compound, system, functional, remark, result
InGaZnO4 (R3m) with V on 11.1% of the Zn sites (1.4×10²¹ cm⁻³), "crystal with Ga and Zn in separate layers, periodic array of neutral dopants, at the undoped r2SCAN lattice, no spin-orbit coupling", LAK on r²SCAN geometries, not checked against measurements, theoretical mean height above the valence band edge of the majority-spin impurity band in the forbidden gap 1.93 eV; theoretical lower edge of the majority-spin in-gap impurity band relative to the VBM 1.92 eV; theoretical highest energy of the dopant-induced gap band in the majority spin channel with respect to the VBM 1.94 eV; in-gap impurity band filling (majority spin) 100 %; percentage vanadium character of the dopant-induced in-gap band in the majority spin channel 83 %; weight of the majority-spin in-gap impurity band on the neighbors of V 10 %
"V-substituted InGaZnO4 (R3m, 11.1% of the In sublattice, 1.4×10²¹ cm⁻³)", "crystal with separate Ga and Zn layers, neutral dopants in a periodic supercell, undoped r2SCAN lattice parameters, C_s site symmetry, without SOC", HSE06 on r²SCAN geometries, "not checked against measurements; another form is close in energy, and other methods may prefer it; the relaxation didn't fully converge", theoretical mean height above the valence band edge of the majority-spin impurity band in the forbidden gap 1.05 eV; theoretical lower edge of the majority-spin in-gap impurity band relative to the VBM 0.96 eV; theoretical highest energy of the dopant-induced gap band in the majority spin channel with respect to the VBM 1.13 eV; in-gap impurity band filling (majority spin) 100 %; percentage vanadium character of the dopant-induced in-gap band in the majority spin channel 81 %; weight of the majority-spin in-gap impurity band on the neighbors of V 10 %
3C-SiC (F-43m) with Be on 3.12% of the C sites (1.5×10²¹ cm⁻³), "periodic array of neutral dopants, at the undoped r2SCAN lattice, site symmetry -42m, no spin-orbit coupling", r2SCAN, "not checked against measurements; another form is close in energy, and other methods may prefer it; the valence band edge is ill-defined", theoretical mean height above the valence band edge of the majority-spin impurity band in the forbidden gap 0.50 eV; theoretical lower edge of the majority-spin in-gap impurity band relative to the VBM 0.07 eV; theoretical highest energy of the dopant-induced gap band in the majority spin channel with respect to the VBM 0.79 eV; in-gap impurity band filling (majority spin) 100 %; percentage beryllium character of the dopant-induced in-gap band in the majority spin channel 24 %; weight of the majority-spin in-gap impurity band on the neighbors of Be 26 %
"BP:O (F-43m, [O] = 2.7×10²¹ cm⁻³, 6.25% of the P sublattice)", "neutral dopants in a periodic supercell, lattice constants fixed at the undoped r2SCAN values, 3m site symmetry, without SOC", HSE06 on r²SCAN geometries, not checked against measurements, theoretical mean height above the valence band edge of the majority-spin impurity band in the forbidden gap 0.89 eV; theoretical lower edge of the majority-spin in-gap impurity band relative to the VBM 0.74 eV; theoretical highest energy of the dopant-induced gap band in the majority spin channel with respect to the VBM 0.96 eV; in-gap impurity band filling (majority spin) 100 %; percentage oxygen character of the dopant-induced in-gap band in the majority spin channel 7 %; weight of the majority-spin in-gap impurity band on the neighbors of O 44 %
heavily doped AlAs (F-43m) with 1.56% substitution of As by O ([O] = 3.4×10²⁰ cm⁻³), "neutral dopants in a periodic supercell, lattice constants fixed at the undoped r2SCAN values, 3m site symmetry, without SOC", TASK on r²SCAN geometries, not checked against measurements, theoretical mean height above the valence band edge of the majority-spin impurity band in the forbidden gap 1.10 eV; theoretical lower edge of the majority-spin in-gap impurity band relative to the VBM 0.96 eV; theoretical highest energy of the dopant-induced gap band in the majority spin channel with respect to the VBM 1.14 eV; in-gap impurity band filling (majority spin) 100 %; percentage oxygen character of the dopant-induced in-gap band in the majority spin channel 12 %; weight of the majority-spin in-gap impurity band on the neighbors of O 37 %
"niobium-doped rutile GeO2 (P42/mnm), 2.08% Ge-site substitution, 7.5×10²⁰ cm⁻³", "neutral dopants arranged periodically, fixed undoped r2SCAN cell, without spin-orbit interaction", LAK on r²SCAN geometries, not checked against measurements, theoretical mean height above the valence band edge of the majority-spin impurity band in the forbidden gap 2.36 eV; theoretical lower edge of the majority-spin in-gap impurity band relative to the VBM 2.36 eV; theoretical highest energy of the dopant-induced gap band in the majority spin channel with respect to the VBM 2.37 eV; in-gap impurity band filling (majority spin) 100 %; percentage niobium character of the dopant-induced in-gap band in the majority spin channel 81 %; weight of the majority-spin in-gap impurity band on the neighbors of Nb 4 %
GaN:Pb (P6₃mc) with [Pb] = 6.1×10²⁰ cm⁻³ (1.39% of Ga sites), "neutral dopants arranged periodically, fixed undoped r2SCAN cell, without spin-orbit interaction", TASK on r²SCAN geometries, not checked against measurements, theoretical mean height above the valence band edge of the majority-spin impurity band in the forbidden gap 2.11 eV; theoretical lower edge of the majority-spin in-gap impurity band relative to the VBM 1.96 eV; theoretical highest energy of the dopant-induced gap band in the majority spin channel with respect to the VBM 2.15 eV; in-gap impurity band filling (majority spin) 100 %; percentage lead character of the dopant-induced in-gap band in the majority spin channel 32 %; weight of the majority-spin in-gap impurity band on the neighbors of Pb 53 %